## La2ZnGe (space group Fm-3m, cubic), neutral V_La, 32-atom cell, from the pure elements
r2SCAN meta-GGA results
defect formation energy: 1.6 eV

## SnGeSiO6 (space group P312, trigonal), neutral Li_i, 27-atom cell, from the pure elements
BLYP+D3(BJ) results
remark: doubtful: it includes the strain energy of another functional's geometry
defect formation energy: -0.9 eV

## MgMnRh2 (space group P4/mmm, tetragonal), neutral Mn_Rh, 32-atom cell, from the pure elements
r2SCAN meta-GGA results
defect formation energy: 0.5 eV

## V6WGe (space group Pm-3, cubic), neutral Vac_W, 32-atom cell, from the pure elements
SevenNet-l3i5 (machine-learned potential) results
defect formation energy: 2.2 eV

## CoAl3 (space group Cmcm, orthorhombic), neutral V_Al (13-fold site), 24-atom cell, Co-rich
HSE06 hybrid DFT results
remark: doubtful: it includes the strain energy of another functional's geometry
defect formation energy: 1.3 eV

## HfTi5Nb2N8 (space group I4/mmm, tetragonal), neutral V_N (next to 1 Hf, 2 Nb and 3 Ti), 32-atom cell, from the pure elements
N12 results
remark: doubtful: it includes the strain energy of another functional's geometry
defect formation energy: 2.2 eV

## Ge7SiC4 (space group P3m1), neutral C vacancy (site 1 of 4), 36-atom cell, from the pure elements
DFT-LDA results
remark: doubtful: it includes the strain energy of another functional's geometry
defect formation energy: -3.1 eV

## Sr2Cu3Se2O2 (space group I4/mmm, tetragonal), neutral V_Se, 36-atom cell, from the pure elements
r2SCAN meta-GGA results
remark: doubtful: a missing or small moment may come from starting with too little spin, or none
defect formation energy: 3.0 eV

## YScN2 (space group P2/m, monoclinic), neutral Y_Sc (site 2 of 2), 24-atom cell, from the pure elements
DFT (PBEsol) results
defect formation energy: 0.6 eV

## CuHg2GaTe4 (space group I-4, tetragonal), neutral Te_Hg (site 1 of 2), 32-atom cell, from the pure elements
r²SCAN+SOC results
remark: doubtful: it includes the strain energy of another functional's geometry
defect formation energy: 1.8 eV

## Ta2WV3C6 (space group C2/m), neutral Ta vacancy, 24-atom cell, from the pure elements
rev-vdW-DF2 results
remark: doubtful: it includes the strain energy of another functional's geometry
defect formation energy: 4.3 eV

## NaSr3TaO6 (space group R-3c), neutral Sr vacancy, 44-atom cell, from the pure elements
r2SCAN meta-GGA results
defect formation energy: 9.2 eV